Within r2SCAN on r2SCAN+rVV10 geometries, an F atom (in CHF2; bonded to C; one of 2 alike) of reacted CF2 (turned into CHF2 (with H from the slab, on C)) on α-cristobalite SiO2(101) with 2.4 OSiMe3 and 2.4 OH per nm² (coverage 0.61 per nm²) (remark: one of several forms of this termination; other products may be lower) is found to have a net Bader charge of the fluorine atom in the ground state of -0.68 e, a Bader charge on F in the core-hole state, including the charge of the hole of 0.06 e, an extra electrons in the adsorbate's Bader volumes with the core hole relative to the ground state (overestimate of charge transfer) of 0.33 and a peak-to-peak variation of the initial-state fluorine 1s shift among like atoms of 0.19 eV. An F atom (bonded to Xe, and to Hf of the surface) of intact adsorbed XeF2 on amorphous HfO₂ surface at a coverage of 6.7 OH per nm² (surface concentration Γ = 0.84 nm⁻²) was studied in r2SCAN on r2SCAN+rVV10 geometries (remark: one small patch, and a learned potential made the glass; at best metastable, as a reacted form is lower), where its net Bader charge of the fluorine atom in the ground state equals -0.64 e. Within r2SCAN on r2SCAN+rVV10 geometries, an F atom (in C4F6, which has no bond to the surface; bonded to C; F-C 1.35 Å; one of 4 alike) of reacted octafluorocyclobutane (split into C4F6 (with no bond to the surface) and 2 × F (on Si)) on pristine p(2×2)-reconstructed Si(100) with buckled dimers (surface concentration Γ = 0.85 nm⁻²) (remark: other products may be lower) is found to have a net Bader charge of the fluorine atom in the ground state of -0.66 e, a Bader charge on F in the core-hole state, including the charge of the hole of 0.07 e, an extra electrons in the adsorbate's Bader volumes with the core hole relative to the ground state (overestimate of charge transfer) of 0.08 and a peak-to-peak variation of the initial-state fluorine 1s shift among like atoms of 0.41 eV. Within r2SCAN on r2SCAN+rVV10 geometries, an F atom (bonded to Xe, and to Al of the surface) of intact adsorbed XeF2 on bare (0001) surface of α-Al₂O₃ (surface concentration Γ = 0.73 nm⁻²) (remark: at best metastable, as a reacted form is lower; less sure, as electrons probably drifted into a level that the hole pulls down) is found to have a Bader charge on F in the core-hole state, including the charge of the hole of -0.03 e and an extra electrons in the adsorbate's Bader volumes with the core hole relative to the ground state (overestimate of charge transfer) of 0.36.